Simulation summary

According to MACE-MPA-0 (machine-learned potential), Pd12AuSn3 in P4/mmm, #123 has an elastic constant C44 of 66.97 GPa, a Poisson's ratio (Hill average) of 0.342, a longitudinal speed of sound in a polycrystal of 4.268 km/s, a transverse speed of sound in a polycrystal of 2.090 km/s and an elastic Debye temperature of 274.3 K.

At the DFT-r2SCAN level, Ni3Au3Sn2 in Pm (+0.8% biaxial strain in the (001) plane) shows a volume of 15.8 Å³/atom.